Computed values

Formula & Case & Theory & Remark & Core-level Al 2p3/2 binding-energy shift (relative to the substrate's own line) [eV] & Initial-state part of the Al 2p3/2 shift (relative to the substrate's own line) [eV] & Final-state (screening) part of the Al 2p3/2 shift (relative to the substrate's own line) [eV] \\
\hline
hydroxylated α-Al2O3(0001), with 15.3 bridging OH per nm² & Al atom (bonded to 3 Cl, and to 3 O of the surface) of intact adsorbed Al2Cl6, coverage 0.73 per nm² & r2SCAN ΔSCF on r2SCAN+rVV10 geometries & its lab check passed, but had no case like this; partly dissociated, with a bond stretched by over 18% & 1.57 & 1.58 & -0.01 \\